Simulation summary

ωB97X-D3(BJ) run on gaseous CdF, name: cadmium monofluoride finished: Cd-F distance = 2.000 Å